We ran RPBE//rev-vdW-DF2 on the bond scission of adsorbed MoO$_2$Cl$_2$ that gives MoOCl$_2$* and O* on molybdenum (321) (remark: this method puts whole depositions too far uphill) and found that its reaction energy (each species adsorbed separately) is -0.39 eV.
When CH$_3$CH$_2$CH$_3$* → CH$_3$CH$_2$CH$_2$* + H* on N/Ti-terminated TiN(100) is calculated with r²SCAN+rVV10//rev-vdW-DF2 (remark: not checked against measurements), the reaction energy (each species adsorbed separately) is 0.85 eV.
We ran r²SCAN+rVV10 on the reaction O-H* + Ru(tmm)(CO)3 → O-Ru(CO)3(tmm·H)* (Ru(tmm)(CO)3 = tricarbonyl(trimethylenemethane)ruthenium) at a full inhibitor layer of butanoic acid (bound by nPrCOOH + OH* → C4H7O2* + H2O; 3.4 per nm²) on amorphous SiO2 with 4.1 OH per nm² (1.45 nm² cell) (remark: not checked against measurements; one patch of a glass that a learned potential made; the slab has a lower form) and found that its reaction energy (from the separated reactants to the adsorbed products) is 0.78 eV.
We ran ωB97M-V//r²SCAN+rVV10 with a CCSD(T) cluster correction on the reaction Cl* + H* → HCl(g) (recombinative desorption; both atoms leave one Ge atom) with both atoms from the first of two neighbouring top atoms that aren't dimerised (GeH-Cl and GeH-H) on otherwise H-covered Si(001)-2×1, with its top three layers of Ge (2.36 nm² slab cell) (remark: not checked against measurements) and found that its reaction energy (to the separated products) is 1.52 eV, its reaction energy (to the adsorbed products, before desorption) is 1.37 eV and its desorption energy of the gaseous product is 0.15 eV.